Calculated properties

W + Pt system (two neutral atoms in free space), lowest electronic state found, classical scattering, repulsive part of the potential, vs. center-of-mass energy / scalar-relativistic LDA (remark: not checked against measurements) / momentum-transfer cross section (at 100 eV) 5.19 Å² / momentum-transfer cross section (at 300 eV) 3.58 Å² / momentum-transfer cross section (at 1000 eV) 2.19 Å² / momentum-transfer cross section (at 3000 eV) 1.30 Å²
Si + Sr system (two neutral atoms in free space), lowest electronic state found, classical scattering, repulsive part of the potential, vs. center-of-mass energy / scalar-relativistic Hartree-Fock (remark: not checked against measurements) / momentum-transfer cross section (at 100 eV) 4.08 Å² / momentum-transfer cross section (at 300 eV) 2.28 Å² / momentum-transfer cross section (at 1000 eV) 1.07 Å² / momentum-transfer cross section (at 3000 eV) 0.500 Å²
O + Cu system (two neutral atoms in free space), lowest electronic state found, classical scattering, repulsive part of the potential, vs. center-of-mass energy / scalar-relativistic PBE0 (remark: not checked against measurements) / momentum-transfer cross section (at 100 eV) 2.13 Å² / momentum-transfer cross section (at 300 eV) 1.22 Å² / momentum-transfer cross section (at 1000 eV) 0.604 Å² / momentum-transfer cross section (at 3000 eV) 0.271 Å²
Tc + Rh system (two neutral atoms in free space), lowest electronic state found, classical scattering, repulsive part of the potential, vs. center-of-mass energy / scalar-relativistic r2SCAN (remark: not checked against measurements) / momentum-transfer cross section (at 100 eV) 4.45 Å² / momentum-transfer cross section (at 300 eV) 3.01 Å² / momentum-transfer cross section (at 1000 eV) 1.79 Å² / momentum-transfer cross section (at 3000 eV) 0.968 Å²